Calculated properties

cubic Ba₄Hg₃ (#220) by DFT (PBE) => net magnetization 0.00 μB/atom
AgSbO3 (Fd-3m) by DFT (r2SCAN) => net magnetization 0.00 μB/atom
Cs2Pb2S3 (I213) by DFT (r2SCAN) => net magnetization 0.00 μB/atom
hexagonal LiWSiN₃ (#186) by DFT (r2SCAN) => net magnetization 0.00 μB/atom
RbZr3C2O2 (R-3m) by DFT (r2SCAN) => net magnetization 0.00 μB/atom
MoSi2-type Au₂Al by DFT (r2SCAN) => net magnetization 0.00 μB/atom
trigonal LaAl₂Ge₂ (#164) by r2SCAN+rVV10 => net magnetization 0.00 μB/atom
tetragonal Ba₂HfSnO₆ (#123) by hybrid DFT (HSE06) => net magnetization 0.00 μB/atom
monoclinic BaSrC₄ (#5) by DFT (r2SCAN) => net magnetization 0.00 μB/atom
trigonal KAg₅Se (#147) by r2SCAN+rVV10 => net magnetization 0.00 μB/atom
Y2ZrO2I4 (P3m1) by optB86b-vdW => net magnetization 0.00 μB/atom
In2TeSe2 (I41md) by DFT (PBEsol) => net magnetization 0.00 μB/atom